tetragonal ordered Ga0.8Al0.2N in I-4m2, tetragonal
functional: PBE
hole mass (harmonic mean over directions): 0.415 m_e

2H-AlP
functional: r²SCAN
mean electron mass: 0.32 electron masses

trigonal N2PbSi in P3m1, trigonal
functional: PBE+rVV10L
calculated smallest direct gap: 1.234 eV

HfNi2Al2 in Pbcm
functional: PBE
energy of formation: -0.58 eV per atom